Calculated properties

When PdCuTe2Se2 (space group P2/m, no. 10) (superlattice period 1 + 1) is calculated with r2SCAN, the mean bond length at the Te site for 3-fold coordination is 2.689 Å and the mean bond length at the Se site for 3-fold coordination is 2.558 Å.